## Mo3Ir (space group Pm-3n), -1% uniaxial strain along [111]
HSE06 hybrid DFT results
volume: 15.0 Å³/atom